Q: What does DFT-r2SCAN give for tetragonal (P42/nmc) ZrO2 with Ti on 6.25% of the cation sites (clamped to the polar phase's (111) plane at +3% biaxial strain, in its own lowest orientation, one quasi-random Zr30Ti2O64 cell) (remark: not checked against measurements; the tetragonal cell is distorted, and is tetragonal only on average)?
A: The shortest edge of the pseudocubic cell is 5.112 Å, the middle edge of the pseudocubic cell is 5.132 Å and the longest edge of the pseudocubic cell is 5.303 Å.

Task: estimate the DFT-PBEsol result for vacancy-compensated Ca-doped Pca2₁ ZrO2, Ca on 3.12% of cation sites and vacancies on 1.56% of O sites (film constrained in plane to the (001) net of the polar phase, biaxially strained by -3%, own lowest-energy orientation, alloy modeled by one Zr31CaO63 SQS) (remark: not checked against measurements).
Answer: shortest edge of the pseudocubic cell 4.903 Å, middle edge of the pseudocubic cell 5.101 Å and longest edge of the pseudocubic cell 5.322 Å

Q: What does DFT-PBEsol give for antipolar orthorhombic (Pbca) HfO2 with Al on 6.25% of the cation sites and compensating vacancies on 1.56% of the O sites (clamped to the polar phase's (001) plane at 0% biaxial strain, in its own lowest orientation, one quasi-random Hf30Al2O63 cell) (remark: not checked against measurements)?
A: The shortest edge of the pseudocubic cell is 4.977 Å, the middle edge of the pseudocubic cell is 4.998 Å and the longest edge of the pseudocubic cell is 5.219 Å.

Task: estimate the r²SCAN+rVV10 result for Mg-doped monoclinic Hf0.5Zr0.5O2 (P21/c) with Mg on 3.12% of cation sites and charge-compensating vacancies on 1.56% of O sites (film constrained in plane to the (001) net of the polar phase, biaxially strained by +3%, own lowest-energy orientation, alloy modeled by one Zr16Hf15MgO63 SQS) (remark: not checked against measurements).
Answer: shortest edge of the pseudocubic cell 5.096 Å, middle edge of the pseudocubic cell 5.189 Å and longest edge of the pseudocubic cell 5.399 Å